With r2SCAN+rVV10, we obtain for the reaction [C6H6N]* + Hf(NO3)4 → NO3* + [C6H6N]Hf(NO3)3 at a full inhibitor layer of aniline (bound by aniline → C6H6N* + ½ H2; 5.4 per nm²), less one molecule per cell, on clean Cu(111) (in-plane cell area 1.48 nm²) (remark: a surface atom is drawn up, over an unknown barrier; an unconfirmed saddle) a Bader net atomic charge of the reacting Cu at the saddle point of 0.63 e, a Bader net atomic charge of the reacting N at the saddle point of -1.23 e and a Bader net atomic charge of the reacting Hf at the saddle point of 2.62 e.